First-principles data

At the MACE-MPA-0 (machine-learned potential) level, Pb₄SSe₂Te [C2/m] shows a cell volume per atom of 30.7 Å³ per atom.

According to DFT (LDA), zinc-blende AlP has a cell volume per atom of 20.1 Å³ per atom.

At the SevenNet-0 (machine-learned potential) level, Zn₄CdMgO₆ [R3] shows a cell volume per atom of 13.1 Å³ per atom.

According to DFT-r2SCAN, PbHgS2 [R3m] has a cell volume per atom of 27.5 Å³ per atom.

At the rigid-ion Morse (force field) level, ZrSnO4 [I41/a] shows a cell volume per atom of 11.3 Å³ per atom.

At the DFT-PBEsol level, BaK [Pm3̄m] (remark: doubtful) shows a cell volume per atom of 65.1 Å³ per atom.

According to PET-OMat-S (machine-learned potential), SnPb₄Se₅ [I4/mmm] has a cell volume per atom of 29.6 Å³ per atom.

At the MACE-MPA-0 (machine-learned potential) level, YInN2 [I41/amd] shows a cell volume per atom of 13.9 Å³ per atom.

At the DFT-PBEsol level, GeSiO4 [C2221] shows a cell volume per atom of 14.5 Å³ per atom.

According to DFT-PBEsol, Al₃In₃Sb₃PAs₂ [Cm] has a cell volume per atom of 27.9 Å³ per atom.

According to DFT-PBE, ordered Zr₀.₅Ti₀.₅Li [Imma] has a cell volume per atom of 20.1 Å³ per atom.

At the DFT-PBEsol level, V₂Ti₂Si₃Ge [Fmm2] shows a cell volume per atom of 14.0 Å³ per atom.

At the PET-OMat-S+D3(BJ) (machine-learned potential) level, Li₃PSe₃S [Cm] shows a cell volume per atom of 20.9 Å³ per atom.

According to SevenNet-l3i5 (machine-learned potential), LuNbO4 [P2/c] has a cell volume per atom of 12.0 Å³ per atom.

According to SevenNet-l3i5+D3(BJ) (machine-learned potential), ordered Mg₀.₅Zn₀.₅F₂ [I4₁md] has a cell volume per atom of 11.5 Å³ per atom.

According to DFT-PBE, L12 PtNi₃ has a cell volume per atom of 12.2 Å³ per atom.